## amorphous SiO2 with 4.1 OH per nm², reaction [C2H3O2]* + RuCp2 → C5H5* + [C2H3O2]Ru(C5H5) (RuCp2 = bis(cyclopentadienyl)ruthenium) at a full inhibitor layer of acetic acid (bound by AcOH + OH* → C2H3O2* + H2O; 3.4 per nm²), less one molecule per cell,, 1.45 nm² cell
r2SCAN+rVV10 results
remark: not checked against measurements; from a constrained structure, not a true saddle; one patch of a glass that a learned potential made; the slab has a lower form
ΔE_TS (vs. separated reactants): 2.41 eV
transition-state energy relative to the adsorbed state: 3.02 eV

## a-Si3N4 with an areal density of 4.3 per nm² for NH2 and 4.3 per nm² for NH, reaction Ru(chd)(CO)3 → Ru(chd)(CO)2* + CO (Ru(chd)(CO)3 = tricarbonyl(1,3-cyclohexadiene)ruthenium) at a full inhibitor layer of butanal (bound by butanal → C4H8O*; 0.9 per nm²), 1.16 nm² cell
rev-vdW-DF2//r2SCAN+rVV10 results
remark: not checked against measurements; an unconfirmed saddle; its edge-sharing tetrahedra may be unusually reactive; one patch of a glass that a learned potential made; the slab has a lower form
ΔE_TS (vs. separated reactants): 0.84 eV
transition-state energy relative to the adsorbed state: 1.54 eV
ΔE‡ shift of the TS level by the inhibitor (inhibited − uninhibited, best site on each): -0.04 eV

## pristine Ru(0001), reaction [C3H7O]* + Hf(NMe2)4 → NMe2* + [C3H7O]Hf(NMe2)3 (Hf(NMe2)4 = tetrakis(dimethylamido)hafnium) at a full inhibitor layer of isopropanol (bound by iPrOH → C3H7O* + ½ H2; 3.8 per nm²), less one molecule per cell,, 1.57 nm² cell
rev-vdW-DF2//r2SCAN+rVV10 results
remark: not checked against measurements; from a constrained structure, not a true saddle; the top may be a constrained point on the way into the layer
ΔE_TS (vs. separated reactants): 0.08 eV

## OH-terminated amorphous Al2O3 (7.2 OH nm⁻²), reaction [C8H17S]* + MoCl5 → Cl* + [C8H17S]MoCl4 at a full inhibitor layer of 1-octanethiol (bound by OctSH + OH* → C8H17S* + H2O; 4.5 per nm²), 1.11 nm² cell
r2SCAN+rVV10 results
remark: not checked against measurements; from a constrained structure, not a true saddle; one patch of a glass that a learned potential made; the slab has a lower form; the top may be a constrained point on the way into the layer
ΔE_TS (vs. separated reactants): 0.11 eV